First-principles data

In<sub>3</sub>Sc<sub>2</sub>YSe<sub>6</sub> in C2/m, #12 / r2SCAN+rVV10 / directionally averaged hole effective mass (harmonic mean): 0.206 m0
Hg2Mn2S3Te in Pm / DFT-r2SCAN / formation energy from the elements: -0.47 eV per atom